First-principles data

Crystal	Space group	Functional	Cell volume per atom [Å^3/atom]
GaAlPSb	Cc	PBEsol	24.1
Cd4Hg2S3Se3	P3m1	r2SCAN	27.3